Calculated properties

Crystal; Space group; Case; Method; D(E) averaged from about 0.4 eV below to about 0.4 eV above EF [states/eV per atom]
Hf3TiIn; Cmcm; Ta substituting for Hf (site 2 of 3), 8.33% Ta; r²SCAN; 0.900